Calculated properties

orthorhombic YTeO [Cmce] was studied in r²SCAN+rVV10, where its density of states within about 0.4 eV of the Fermi level equals 0.187 states/eV per atom.
La8Rh5Co [I-4] was studied in PBEsol, where its density of states within about 0.4 eV of the Fermi level equals 0.593 states/eV per atom.
Within r²SCAN+rVV10, V(Ni)^{0} in tetragonal ScRuNiSi2 [I-4m2] (cell size N_atoms = 25) is found to have a density of states within about 0.4 eV of the Fermi level of 0.481 states/eV per atom.
Within revTPSS, trigonal HfV8W3 [P3m1] is found to have a density of states within about 0.4 eV of the Fermi level of 0.719 states/eV per atom.
Within PBEsol, Pd(Hf)^{0} in tetragonal Hf2VPd9 [P4/mmm] (cell size N_atoms = 24) is found to have a density of states within about 0.4 eV of the Fermi level of 0.598 states/eV per atom, a spin polarisation near the Fermi level of 27.21 %, a net spin moment of the cell of 1.179 μB and a largest spin moment on one atom of 0.873 μB.
Pt(Pd) in 1T-PdSe2 (substitution level 1/9) was studied in PBEsol, where its density of states within about 0.4 eV of the Fermi level equals 0.384 states/eV per atom.
A vanadium atom occupying a chromium lattice site in tetragonal LaCr2P2 [I4/mmm] (substitution level 1/10) was studied in PBEsol, where its density of states within about 0.4 eV of the Fermi level equals 0.910 states/eV per atom, its spin polarisation near the Fermi level equals 21.79 %, its net spin moment of the cell equals 6.268 μB and its largest spin moment on one atom equals 0.760 μB.
Within r2SCAN, tetragonal Y4Au3Zn [P4/mmm] is found to have a density of states within about 0.4 eV of the Fermi level of 0.593 states/eV per atom.